## YCaGe₂ in Amm2
r²SCAN results
remark: metallic, and in good metals electrons carry most of the heat
Wiedemann–Franz electronic thermal conductivity at 300 K: 15 W/mK
B/G: 1.37
v<sub>l</sub>: 5.26 km s⁻¹
speed of sound (transverse waves): 3.20 km s⁻¹
average sound speed v<sub>avg</sub>: 3.53 km s⁻¹
Debye temperature T<sub>D</sub>: 368 K
glass limit of κ<sub>lat</sub>: 0.79 W/mK

## calcium ruthenium rhodium arsenide (CaRuRhAs<sub>2</sub>) in I-4m2, no. 119
r²SCAN results
remark: metallic, and in good metals electrons carry most of the heat
electronic thermal conductivity at 300 K from the Wiedemann–Franz law (PBEsol): 21 W/mK
B/G: 2.43
v<sub>l</sub>: 4.15 km s⁻¹
speed of sound (transverse waves): 2.14 km s⁻¹
average sound speed v<sub>avg</sub>: 2.40 km s⁻¹
Debye temperature T<sub>D</sub>: 270 K
glass limit of κ<sub>lat</sub>: 0.67 W/mK

## L21 DyAg₂In
r²SCAN results
remark: metallic, and in good metals electrons carry most of the heat
Wiedemann–Franz electronic thermal conductivity at 300 K: 36 W/mK
B/G: 3.13
v<sub>l</sub>: 3.57 km s⁻¹
speed of sound (transverse waves): 1.69 km s⁻¹
average sound speed v<sub>avg</sub>: 1.90 km s⁻¹
Debye temperature T<sub>D</sub>: 206 K
glass limit of κ<sub>lat</sub>: 0.51 W/mK

## intermetallic Nb<sub>2</sub>Au in P4/nmm, no. 129
r²SCAN results
remark: metallic, and in good metals electrons carry most of the heat
Wiedemann–Franz electronic thermal conductivity at 300 K: 25 W/mK
B/G: 4.83
v<sub>l</sub>: 4.48 km s⁻¹
speed of sound (transverse waves): 1.80 km s⁻¹
average sound speed v<sub>avg</sub>: 2.04 km s⁻¹
Debye temperature T<sub>D</sub>: 233 K
glass limit of κ<sub>lat</sub>: 0.66 W/mK

## intermetallic ScMgAg<sub>2</sub> in Fm-3m, no. 225
r²SCAN results
remark: metallic, and in good metals electrons carry most of the heat
Wiedemann–Franz electronic thermal conductivity at 300 K: 53 W/mK
B/G: 2.53
v<sub>l</sub>: 4.44 km s⁻¹
speed of sound (transverse waves): 2.26 km s⁻¹
average sound speed v<sub>avg</sub>: 2.53 km s⁻¹
Debye temperature T<sub>D</sub>: 283 K
glass limit of κ<sub>lat</sub>: 0.70 W/mK

## intermetallic SrZrPd<sub>2</sub> in P4/mmm, no. 123
r²SCAN results
remark: metallic, and in good metals electrons carry most of the heat
electronic thermal conductivity at 300 K from the Wiedemann–Franz law (PBEsol): 39 W/mK
B/G: 2.55
v<sub>l</sub>: 4.02 km s⁻¹
speed of sound (transverse waves): 2.04 km s⁻¹
average sound speed v<sub>avg</sub>: 2.29 km s⁻¹
Debye temperature T<sub>D</sub>: 243 K
glass limit of κ<sub>lat</sub>: 0.57 W/mK

## Hf<sub>4</sub>AlC<sub>2</sub>S in P-6m2, no. 187
r²SCAN results
remark: metallic, and in good metals electrons carry most of the heat
Wiedemann–Franz electronic thermal conductivity at 300 K: 37 W/mK
B/G: 1.28
v<sub>l</sub>: 5.56 km s⁻¹
speed of sound (transverse waves): 3.44 km s⁻¹
average sound speed v<sub>avg</sub>: 3.79 km s⁻¹
Debye temperature T<sub>D</sub>: 451 K
glass limit of κ<sub>lat</sub>: 1.1 W/mK

## titanium indium nitride (Ti<sub>2</sub>In<sub>2</sub>N) in R-3m, no. 166
r²SCAN results
remark: metallic, and in good metals electrons carry most of the heat
Wiedemann–Franz electronic thermal conductivity at 300 K: 21 W/mK
B/G: 1.98
v<sub>l</sub>: 5.28 km s⁻¹
speed of sound (transverse waves): 2.90 km s⁻¹
average sound speed v<sub>avg</sub>: 3.24 km s⁻¹
Debye temperature T<sub>D</sub>: 379 K
glass limit of κ<sub>lat</sub>: 0.95 W/mK

## intermetallic LaAu<sub>2</sub>Al<sub>3</sub> in C2/m, no. 12
r²SCAN results
remark: metallic, and in good metals electrons carry most of the heat
Wiedemann–Franz electronic thermal conductivity at 300 K: 25 W/mK
B/G: 2.06
v<sub>l</sub>: 4.48 km s⁻¹
speed of sound (transverse waves): 2.43 km s⁻¹
average sound speed v<sub>avg</sub>: 2.71 km s⁻¹
Debye temperature T<sub>D</sub>: 298 K
glass limit of κ<sub>lat</sub>: 0.71 W/mK

## calcium rhodium phosphide (CaRhP) in I4<sub>1</sub>md, no. 109
r²SCAN results
remark: metallic, and in good metals electrons carry most of the heat
Wiedemann–Franz electronic thermal conductivity at 300 K: 11 W/mK
B/G: 2.72
v<sub>l</sub>: 5.64 km s⁻¹
speed of sound (transverse waves): 2.80 km s⁻¹
average sound speed v<sub>avg</sub>: 3.14 km s⁻¹
Debye temperature T<sub>D</sub>: 350 K
glass limit of κ<sub>lat</sub>: 0.88 W/mK

## niobium vanadium silicide (Nb<sub>4</sub>V<sub>2</sub>Si<sub>5</sub>) in Ibam, no. 72
r²SCAN results
remark: metallic, and in good metals electrons carry most of the heat
Wiedemann–Franz electronic thermal conductivity at 300 K: 8.9 W/mK
B/G: 1.57
v<sub>l</sub>: 7.71 km s⁻¹
speed of sound (transverse waves): 4.53 km s⁻¹
average sound speed v<sub>avg</sub>: 5.02 km s⁻¹
Debye temperature T<sub>D</sub>: 611 K
glass limit of κ<sub>lat</sub>: 1.6 W/mK

## intermetallic La<sub>2</sub>Rh<sub>3</sub>Al in R-3m, no. 166
r²SCAN results
remark: metallic, and in good metals electrons carry most of the heat
Wiedemann–Franz electronic thermal conductivity at 300 K: 28 W/mK
B/G: 2.80
v<sub>l</sub>: 4.41 km s⁻¹
speed of sound (transverse waves): 2.17 km s⁻¹
average sound speed v<sub>avg</sub>: 2.44 km s⁻¹
Debye temperature T<sub>D</sub>: 271 K
glass limit of κ<sub>lat</sub>: 0.68 W/mK

## intermetallic HfNiCuAl in F-43m, no. 216
r²SCAN results
remark: metallic, and in good metals electrons carry most of the heat
Wiedemann–Franz electronic thermal conductivity at 300 K: 25 W/mK
B/G: 2.68
v<sub>l</sub>: 5.02 km s⁻¹
speed of sound (transverse waves): 2.51 km s⁻¹
average sound speed v<sub>avg</sub>: 2.81 km s⁻¹
Debye temperature T<sub>D</sub>: 346 K
glass limit of κ<sub>lat</sub>: 0.95 W/mK

## intermetallic HfZrAg in I4mm, no. 107
r²SCAN results
remark: metallic, and in good metals electrons carry most of the heat
Wiedemann–Franz electronic thermal conductivity at 300 K: 35 W/mK
B/G: 2.27
v<sub>l</sub>: 4.24 km s⁻¹
speed of sound (transverse waves): 2.24 km s⁻¹
average sound speed v<sub>avg</sub>: 2.50 km s⁻¹
Debye temperature T<sub>D</sub>: 270 K
glass limit of κ<sub>lat</sub>: 0.64 W/mK

## intermetallic NbRh<sub>2</sub> in Cmmm, no. 65
r²SCAN results
remark: metallic, and in good metals electrons carry most of the heat
Wiedemann–Franz electronic thermal conductivity at 300 K: 34 W/mK
B/G: 2.39
v<sub>l</sub>: 6.00 km s⁻¹
speed of sound (transverse waves): 3.11 km s⁻¹
average sound speed v<sub>avg</sub>: 3.48 km s⁻¹
Debye temperature T<sub>D</sub>: 421 K
glass limit of κ<sub>lat</sub>: 1.1 W/mK

## Sc<sub>2</sub>AsTe in R-3m, no. 166
r²SCAN results
remark: metallic, and in good metals electrons carry most of the heat
Wiedemann–Franz electronic thermal conductivity at 300 K: 30 W/mK
B/G: 1.51
v<sub>l</sub>: 5.27 km s⁻¹
speed of sound (transverse waves): 3.13 km s⁻¹
average sound speed v<sub>avg</sub>: 3.46 km s⁻¹
Debye temperature T<sub>D</sub>: 363 K
glass limit of κ<sub>lat</sub>: 0.79 W/mK